N-for-O substitution in amorphous In-Zn oxide with 2 In to every 1 Zn, at an O position whose bonds measured 2.07 and 2.10 Å to Zn and 2.17 and 2.32 Å to In before the defect was created
functional: r2SCAN meta-GGA
remark: a learned potential made the glass; not checked against measurements, and a related check on crystals missed; one site in one model; in a larger cell the conduction band may take its electrons
ΔE_rxn of O vacancy filling (½N2 reference, charge +2 → -1, EF = EC, negative when favored): 2.38 eV

N on O's site in amorphous In-Ga oxide (In:Ga = 1:1), at an O site originally bonded to Ga at 1.84 Å, Ga at 1.84 Å, In at 2.18 Å
functional: r2SCAN meta-GGA
remark: a learned potential made the glass; not checked against measurements, and a related check on crystals missed; one site in one model
ΔE_rxn of O vacancy filling (½N2 reference, charge 0 → -1, EF = EC, negative when favored): 0.25 eV
ΔE_rxn of O vacancy filling (½N2 reference, charge +2 → -1, EF = EC, negative when favored): 0.75 eV

Cl-for-O substitution in amorphous In-Ga oxide with 3 In to every 1 Ga, O site originally coordinated by Ga (1.97 Å) and three In (2.12, 2.19 and 2.32 Å)
functional: HISS
remark: a learned potential made the glass; not checked against measurements; one site in one model
ΔE_rxn of O vacancy filling (½Cl2 reference, charge +2 → +1, EF = EC, negative when favored): -1.01 eV

F-for-O substitution in amorphous In-Ga oxide with 2 In to every 1 Ga, mean of 4 sites, coordination of the replaced O: 2 In + 1 Ga
functional: HSE06 hybrid DFT
remark: a learned potential made the glass; not checked against measurements; the sites that gave a value needn't be typical
ΔE_rxn of O vacancy filling (½F2 reference, charge 0 → +1, EF = EC, negative when favored): -4.64 eV

N on O's site in amorphous InGaZnO4 (cooled at 3 K/ps), at an O site originally bonded to Ga at 1.87 Å, Zn at 2.06 Å, In at 2.12 Å
functional: DD-PBE0
remark: a learned potential made the glass; not checked against measurements, and a related check on crystals missed; one site in one model
ΔE_rxn of O vacancy filling (½N2 reference, charge 0 → -1, EF = EC, negative when favored): -0.53 eV
ΔE_rxn of O vacancy filling (½N2 reference, charge +2 → -1, EF = EC, negative when favored): -1.49 eV

fluorine substituting for oxygen in amorphous indium gallium zinc oxide (In:Ga:Zn = 1:1:2), O site originally coordinated by Ga (1.83 Å) and three Zn (1.95, 1.97 and 2.05 Å)
functional: HSE06 (relaxed in HSE06)
remark: a learned potential made the glass; not checked against measurements; one site in one model
ΔE_rxn of O vacancy filling (½F2 reference, charge 0 → +1, EF = EC, negative when favored): -4.04 eV
ΔE_rxn of O vacancy filling (½F2 reference, charge +2 → +1, EF = EC, negative when favored): -4.90 eV

fluorine substituting for oxygen in amorphous indium gallium zinc oxide (In:Ga:Zn = 3:1:2), O site, d(O–In) = 2.08, 2.16, 2.20, 2.28 Å in the pristine structure
functional: DD-PBE0
remark: a learned potential made the glass; not checked against measurements; one site in one model
ΔE_rxn of O vacancy filling (½F2 reference, charge 0 → +1, EF = EC, negative when favored): -3.67 eV
ΔE_rxn of O vacancy filling (½F2 reference, charge +2 → +1, EF = EC, negative when favored): -5.03 eV

fluorine substituting for oxygen in amorphous indium gallium zinc oxide (In:Ga:Zn = 2:1:2), O site originally coordinated by Ga (1.82 Å) and three In (2.17, 2.27 and 2.31 Å)
functional: HISS
remark: a learned potential made the glass; not checked against measurements; one site in one model
ΔE_rxn of O vacancy filling (½F2 reference, charge 0 → +1, EF = EC, negative when favored): -4.38 eV
ΔE_rxn of O vacancy filling (½F2 reference, charge +2 → +1, EF = EC, negative when favored): -4.97 eV

F on O's site in amorphous In-Ga-Zn oxide (In:Ga:Zn = 10:1:1), at an O site originally bonded to In at 2.09 Å, In at 2.15 Å, In at 2.18 Å
functional: HSE06 (relaxed in HSE06)
remark: a learned potential made the glass; not checked against measurements; one site in one model
ΔE_rxn of O vacancy filling (½F2 reference, charge 0 → +1, EF = EC, negative when favored): -4.73 eV
ΔE_rxn of O vacancy filling (½F2 reference, charge +2 → +1, EF = EC, negative when favored): -4.42 eV

fluorine substituting for oxygen in amorphous indium gallium zinc oxide (In:Ga:Zn = 2:1:1), first shell of the O site before the defect is introduced: Ga at 1.79 Å, Zn at 1.93 Å, In at 2.08 Å
functional: HSE06 hybrid DFT
remark: a learned potential made the glass; not checked against measurements; one site in one model
ΔE_rxn of O vacancy filling (½F2 reference, charge 0 → +1, EF = EC, negative when favored): -4.62 eV
ΔE_rxn of O vacancy filling (½F2 reference, charge +2 → +1, EF = EC, negative when favored): -4.92 eV

Cl-for-O substitution in amorphous In-Ga oxide with 1 In to every 2 Ga, O site originally coordinated by two Ga at 1.94 and 1.97 Å and one In at 2.19 Å
functional: DD-PBE0
remark: a learned potential made the glass; not checked against measurements; one site in one model
ΔE_rxn of O vacancy filling (½Cl2 reference, charge 0 → +1, EF = EC, negative when favored): -2.05 eV
ΔE_rxn of O vacancy filling (½Cl2 reference, charge +2 → +1, EF = EC, negative when favored): -2.21 eV

fluorine substituting for oxygen in amorphous indium gallium zinc oxide (In:Ga:Zn = 1:1:4), O site with Ga–O = 1.82 Å and Zn–O = 1.90, 1.94 Å before defect formation
functional: r2SCAN meta-GGA
remark: a learned potential made the glass; not checked against measurements; one site in one model
ΔE_rxn of O vacancy filling (½F2 reference, charge 0 → +1, EF = EC, negative when favored): -4.40 eV
ΔE_rxn of O vacancy filling (½F2 reference, charge +2 → +1, EF = EC, negative when favored): -4.55 eV

chlorine substituting for oxygen in amorphous indium gallium zinc oxide (In:Ga:Zn = 4:1:1), O site originally coordinated by Zn (2.02 Å) and three In (2.16, 2.16 and 2.39 Å)
functional: DD-PBE0
remark: a learned potential made the glass; not checked against measurements; one site in one model
ΔE_rxn of O vacancy filling (½Cl2 reference, charge 0 → +1, EF = EC, negative when favored): -2.13 eV
ΔE_rxn of O vacancy filling (½Cl2 reference, charge +2 → +1, EF = EC, negative when favored): -2.28 eV

F-for-O substitution in amorphous Ga-Zn oxide with 1 Ga to every 2 Zn, O site with Ga–O = 1.82 Å and Zn–O = 1.92, 1.99 Å before defect formation
functional: HSE06 (relaxed in HSE06)
remark: a learned potential made the glass; not checked against measurements; one site in one model
ΔE_rxn of O vacancy filling (½F2 reference, charge 0 → +1, EF = EC, negative when favored): -4.36 eV
ΔE_rxn of O vacancy filling (½F2 reference, charge +2 → +1, EF = EC, negative when favored): -5.73 eV

N on O's site in amorphous In2O3, at an O site originally bonded to In at 2.09 Å, In at 2.14 Å, In at 2.21 Å, In at 2.27 Å
functional: DD-PBE0
remark: a learned potential made the glass; not checked against measurements, and a related check on crystals missed; one site in one model
ΔE_rxn of O vacancy filling (½N2 reference, charge 0 → -1, EF = EC, negative when favored): 0.98 eV
ΔE_rxn of O vacancy filling (½N2 reference, charge +2 → -1, EF = EC, negative when favored): 1.02 eV

F on O's site in amorphous In-Ga-Zn oxide (In:Ga:Zn = 2:3:1), at an O site originally bonded to Ga at 1.86 Å, Ga at 1.87 Å, In at 2.30 Å
functional: r2SCAN meta-GGA
remark: a learned potential made the glass; not checked against measurements; one site in one model
ΔE_rxn of O vacancy filling (½F2 reference, charge 0 → +1, EF = EC, negative when favored): -4.87 eV
ΔE_rxn of O vacancy filling (½F2 reference, charge +2 → +1, EF = EC, negative when favored): -4.65 eV

N on O's site in amorphous Ga2O3, at an O site originally bonded to Ga at 1.83 Å, Ga at 1.91 Å, Ga at 1.92 Å
functional: DD-PBE0
remark: a learned potential made the glass; not checked against measurements, and a related check on crystals missed; one site in one model
ΔE_rxn of O vacancy filling (½N2 reference, charge 0 → -1, EF = EC, negative when favored): -1.74 eV
ΔE_rxn of O vacancy filling (½N2 reference, charge +2 → -1, EF = EC, negative when favored): -4.20 eV

fluorine substituting for oxygen in amorphous indium gallium zinc oxide (In:Ga:Zn = 1:3:2), O site originally coordinated by two Ga at 1.84 and 1.85 Å and one Zn at 1.99 Å
functional: HISS
remark: a learned potential made the glass; not checked against measurements; one site in one model
ΔE_rxn of O vacancy filling (½F2 reference, charge 0 → +1, EF = EC, negative when favored): -3.50 eV
ΔE_rxn of O vacancy filling (½F2 reference, charge +2 → +1, EF = EC, negative when favored): -5.35 eV

N-for-O substitution in amorphous Ga-Zn oxide with 1 Ga to every 5 Zn, O site originally coordinated by two Zn at 1.88 and 1.90 Å and one Ga at 1.98 Å
functional: r2SCAN meta-GGA
remark: a learned potential made the glass; not checked against measurements, and a related check on crystals missed; one site in one model; includes a lasting rearrangement of the glass
ΔE_rxn of O vacancy filling (½N2 reference, charge 0 → -1, EF = EC, negative when favored): 1.23 eV
ΔE_rxn of O vacancy filling (½N2 reference, charge +2 → -1, EF = EC, negative when favored): 1.06 eV

N-for-O substitution in amorphous Ga-Zn oxide with 1 Ga to every 1 Zn, O site originally coordinated by two Ga at 1.84 and 1.86 Å and one Zn at 1.94 Å
functional: HSE06 hybrid DFT
remark: a learned potential made the glass; not checked against measurements, and a related check on crystals missed; one site in one model
ΔE_rxn of O vacancy filling (½N2 reference, charge 0 → -1, EF = EC, negative when favored): 0.32 eV
ΔE_rxn of O vacancy filling (½N2 reference, charge +2 → -1, EF = EC, negative when favored): -0.84 eV

Cl on O's site in amorphous In-Ga-Zn oxide (In:Ga:Zn = 3:2:1), mean over sites
functional: HSE06 hybrid DFT
remark: a learned potential made the glass; not checked against measurements
ΔE_rxn of O vacancy filling (½Cl2 reference, charge 0 → +1, EF = EC, negative when favored): -1.86 eV
ΔE_rxn of O vacancy filling (½Cl2 reference, charge +2 → +1, EF = EC, negative when favored): -1.72 eV

N-for-O substitution in amorphous Ga-Zn oxide with 5 Ga to every 1 Zn, O site, originally CN = 3 with r(O–Ga) = 1.83, 1.84, 1.92 Å
functional: HSE06 hybrid DFT
remark: a learned potential made the glass; not checked against measurements, and a related check on crystals missed; one site in one model
ΔE_rxn of O vacancy filling (½N2 reference, charge 0 → -1, EF = EC, negative when favored): -0.69 eV
ΔE_rxn of O vacancy filling (½N2 reference, charge +2 → -1, EF = EC, negative when favored): -3.21 eV

N-for-O substitution in amorphous In-Ga oxide with 1 In to every 5 Ga, O site originally coordinated by two Ga at 1.82 and 1.85 Å and one In at 2.13 Å
functional: HSE06 (relaxed in HSE06)
remark: a learned potential made the glass; not checked against measurements, and a related check on crystals missed; one site in one model
ΔE_rxn of O vacancy filling (½N2 reference, charge 0 → -1, EF = EC, negative when favored): -0.49 eV
ΔE_rxn of O vacancy filling (½N2 reference, charge +2 → -1, EF = EC, negative when favored): -2.43 eV

chlorine substituting for oxygen in amorphous indium gallium zinc oxide (In:Ga:Zn = 4:2:3), mean value over the sites
functional: HSE06 (relaxed in HSE06)
remark: a learned potential made the glass; not checked against measurements
ΔE_rxn of O vacancy filling (½Cl2 reference, charge 0 → +1, EF = EC, negative when favored): -1.48 eV
ΔE_rxn of O vacancy filling (½Cl2 reference, charge +2 → +1, EF = EC, negative when favored): -1.31 eV

Cl-for-O substitution in amorphous In-Zn oxide with 5 In to every 1 Zn, O site with Zn–O = 1.93 Å and In–O = 2.10, 2.14 Å before defect formation
functional: HISS
remark: a learned potential made the glass; not checked against measurements; one site in one model
ΔE_rxn of O vacancy filling (½Cl2 reference, charge 0 → +1, EF = EC, negative when favored): -2.94 eV
ΔE_rxn of O vacancy filling (½Cl2 reference, charge +2 → +1, EF = EC, negative when favored): -2.05 eV

F on O's site in amorphous In-Ga-Zn oxide (In:Ga:Zn = 1:2:1), at an O site originally bonded to Zn at 1.99 Å, In at 2.16 Å, Ga at 2.18 Å, In at 2.23 Å
functional: HISS
remark: a learned potential made the glass; not checked against measurements; one site in one model
ΔE_rxn of O vacancy filling (½F2 reference, charge 0 → +1, EF = EC, negative when favored): -4.75 eV
ΔE_rxn of O vacancy filling (½F2 reference, charge +2 → +1, EF = EC, negative when favored): -6.08 eV

nitrogen substituting for oxygen in amorphous indium gallium zinc oxide (In:Ga:Zn = 5:1:6), host O site with Zn/In/In/Zn neighbours originally at 1.97/2.05/2.12/2.33 Å
functional: HISS
remark: a learned potential made the glass; not checked against measurements, and a related check on crystals missed; one site in one model
ΔE_rxn of O vacancy filling (½N2 reference, charge 0 → -1, EF = EC, negative when favored): 0.39 eV
ΔE_rxn of O vacancy filling (½N2 reference, charge +2 → -1, EF = EC, negative when favored): -0.01 eV

Cl-for-O substitution in amorphous In-Zn oxide with 1 In to every 5 Zn, O site, d(O–Zn) = 1.96, 1.99, 2.01, 2.09 Å in the pristine structure
functional: r2SCAN meta-GGA
remark: a learned potential made the glass; not checked against measurements; one site in one model
ΔE_rxn of O vacancy filling (½Cl2 reference, charge 0 → +1, EF = EC, negative when favored): -2.35 eV
ΔE_rxn of O vacancy filling (½Cl2 reference, charge +2 → +1, EF = EC, negative when favored): -1.44 eV

nitrogen substituting for oxygen in amorphous indium gallium zinc oxide (In:Ga:Zn = 3:1:1), O site with Ga–O = 1.83 Å and In–O = 2.07, 2.20 Å before defect formation
functional: HISS
remark: a learned potential made the glass; not checked against measurements, and a related check on crystals missed; one site in one model
ΔE_rxn of O vacancy filling (½N2 reference, charge 0 → -1, EF = EC, negative when favored): 1.27 eV
ΔE_rxn of O vacancy filling (½N2 reference, charge +2 → -1, EF = EC, negative when favored): 0.31 eV

fluorine substituting for oxygen in amorphous indium gallium zinc oxide (In:Ga:Zn = 2:1:3), oxygen position formerly bound to one zinc atom at 2.16 Å and three indium atoms at 2.05, 2.28 and 2.29 Å
functional: HISS
remark: a learned potential made the glass; not checked against measurements; one site in one model
ΔE_rxn of O vacancy filling (½F2 reference, charge 0 → +1, EF = EC, negative when favored): -4.62 eV
ΔE_rxn of O vacancy filling (½F2 reference, charge +2 → +1, EF = EC, negative when favored): -4.56 eV

Cl-for-O substitution in amorphous Ga-Zn oxide with 2 Ga to every 1 Zn, O site originally coordinated by two Ga at 1.84 and 1.88 Å and one Zn at 1.96 Å
functional: DD-PBE0
remark: a learned potential made the glass; not checked against measurements; one site in one model
ΔE_rxn of O vacancy filling (½Cl2 reference, charge 0 → +1, EF = EC, negative when favored): -1.00 eV
ΔE_rxn of O vacancy filling (½Cl2 reference, charge +2 → +1, EF = EC, negative when favored): -3.28 eV

Cl-for-O substitution in amorphous In-Zn oxide with 1 In to every 3 Zn, at an O position whose bonds measured 1.92 and 2.15 Å to Zn and 2.17 and 2.43 Å to In before the defect was created
functional: HSE06 hybrid DFT
remark: a learned potential made the glass; not checked against measurements; one site in one model
ΔE_rxn of O vacancy filling (½Cl2 reference, charge 0 → +1, EF = EC, negative when favored): -1.65 eV
ΔE_rxn of O vacancy filling (½Cl2 reference, charge +2 → +1, EF = EC, negative when favored): -1.53 eV